We ran r²SCAN+rVV10//rev-vdW-DF2 on the reaction Ru(CH2CHCHCH2)(PhEt)* → Ru(PhEt)* + CH2CHCHCH2* on Ru(0001) precovered with 0.6 PhEt per nm² (1.59 nm² cell, PhEt: ethylbenzene) (remark: the same calculation in rev-vdW-DF2 missed its lab check on clean surfaces' barriers; DFT didn't follow the whole path) and found that its ETS − EIS, with the adsorbed reactant as initial state is 0.52 eV, its transition-state energy relative to the gas-phase reactant is -2.75 eV and its ΔΔE_TS (covered − clean, each vs. gas phase) is 0.70 eV. We ran r²SCAN+rVV10//rev-vdW-DF2 on the loss of one H atom from adsorbed CH3C(O)CHCCH2 to the Mo(321) surface, leaving CH3C(O)CHCCH* and H* (remark: the same calculation in rev-vdW-DF2 missed its lab check) and found that its ETS − EIS, with the adsorbed reactant as initial state is 0.38 eV and its transition-state energy relative to the gas-phase reactant is -4.74 eV. When the reaction CHCHCHCHC* → CCHCHCHC* + H* on Ir(211) is calculated with r²SCAN+rVV10//rev-vdW-DF2 (remark: the same calculation in rev-vdW-DF2 missed its lab check), the ETS − EIS, with the adsorbed reactant as initial state is 0.32 eV. When the reaction Al(CH3CH(CH2)CH3)(EtCp)* → Al(CH3CH(CH2)CH3)* + (EtCp)* on Al-terminated RuAl(100) is calculated with optB88-vdW//rev-vdW-DF2 (remark: the same calculation in rev-vdW-DF2 missed its lab check), the ETS − EIS, with the adsorbed reactant as initial state is 0.83 eV. We ran RPBE//rev-vdW-DF2 on the formation of Rh(CH3C(O)CHC(CH2)O)(acac)2* + H* from Rh(acac)3* on Rh(211) (acac: acetylacetonate) and found that its ETS − EIS, with the adsorbed reactant as initial state is 1.32 eV and its transition-state energy relative to the gas-phase reactant is 1.34 eV. We ran optB88-vdW//rev-vdW-DF2 on the decomposition of chemisorbed or physisorbed Al(CH3)Cl2 to surface-bound Al(CH3)Cl and Cl on Al/Co-terminated CoAl(110) (remark: the same calculation in rev-vdW-DF2 missed its lab check; the saddle is mainly another motion than the bond's breaking) and found that its ETS − EIS, with the adsorbed reactant as initial state is 0.02 eV and its transition-state energy relative to the gas-phase reactant is -1.75 eV. When the reaction C2* → 2 C* on Si-terminated C49-TiSi2(021) (axes a < c < b) is calculated with RPBE//rev-vdW-DF2, the ETS − EIS, with the adsorbed reactant as initial state is 1.02 eV. When the reaction CH2CCHCCH* → CH2CCHC* + CH* on Ni/Si-terminated NiSi(010) (axes b < a < c) is calculated with r²SCAN+rVV10//rev-vdW-DF2 (remark: the same calculation in rev-vdW-DF2 missed its lab check), the ETS − EIS, with the adsorbed reactant as initial state is 1.68 eV and the transition-state energy relative to the gas-phase reactant is -3.37 eV. We ran rev-vdW-DF2 on the decomposition of the MoCl adsorbate to Mo and Cl adatoms on silicon-terminated tetragonal MoSi2(112) (remark: this method missed its lab check) and found that its ETS − EIS, with the adsorbed reactant as initial state is 1.07 eV.